First-principles data

## MgVN2 in R-3m, (11-20) surface, 4.3 Å film
DFT (PBEsol) results
surface energy γ: 2.36 J/m2

## SrWO4 in C2/c
optPBE-vdW results
calculated maximum gap around the Fermi energy: 4.537 eV
calculated HOMO-LUMO gap: 4.537 eV

## KAg2 in P6_3/mmc, rubidium-for-potassium substitution, 1 out of 12
DFT (PBEsol) results
energy of substitution: 0.21 eV

## YCd2BiO6 in No. 146, neutral oxygen self-interstitial (O_i), supercell of 30 atoms
DFT-LDA results
calculated maximum gap around the Fermi energy: 1.445 eV
calculated HOMO-LUMO gap: 0.376 eV

## Sr2MgPoO6 in No. 12, neutral oxygen vacancy (V_O) (3-fold site), 30-atom host supercell, chemical potentials taken from the elemental phases
HSE06 hybrid DFT results
remark: doubtful: it includes the strain energy of another functional's geometry
E_f: 1.89 eV

## ordered FrBr0.8I0.2(100) in No. 71, 10.5 Å slab
DFT (PBEsol) results
calculated E_g^dir: 3.235 eV

## HgZn5S4Se2 in No. 156, arsenic-for-sulfur substitution (As_S) (site 1 of 4), sublattice concentration 1/16
r2SCAN meta-GGA results
cell parameter a: 3.925 Å
c lattice constant: 19.52 Å
mean dopant–neighbour distance over the 4 closest atoms: 2.396 Å
relative change in mean atomic volume: 0.418 %

## ScBiTe3, neutral scandium on the bismuth site (Sc_Bi) in a sheet, 35-atom host supercell, chemical potentials taken from the elemental phases
r2SCAN meta-GGA results
E_f: -2.95 eV